Computed values

With r²SCAN-D4//ωB97X-D3(BJ), we obtain for the gas-phase EI fragmentation pathway Se(NH₂)₂ + e⁻ → [Se(NH₂)]⁺ + NH₂ + 2e⁻ (remark: not checked against measurements) a thermochemical onset at 0 K of 10.74 eV.

With B2GP-PLYP-D3(BJ)//ωB97X-D3(BJ), we obtain for the gas-phase ion-pair formation e⁻ + HfBr(NMe2) → Hf(NMe2)⁺ + Br⁻ + e⁻ (remark: not checked against measurements; the spin-orbit correction may lower a closed shell slightly too much) a thermochemical onset at 0 K of 7.21 eV.

Calculations on gas-phase negative ion formation via e⁻ + CoF(CO)₂ → Co(CO)₂⁻ + F with B2GP-PLYP-D3(BJ)//ωB97X-D3(BJ) (remark: not checked against measurements; spin-contaminated; a ground state's spin is unsure) yield a thermochemical onset at 0 K of 4.01 eV.

With CCSD(T)//ωB97X-D3(BJ), we obtain for the gas-phase dissociative ionization e⁻ + TiF3(OH) → TiF2(OH)⁺ + F + 2 e⁻ (remark: not checked against measurements) a thermochemical onset at 0 K of 14.42 eV.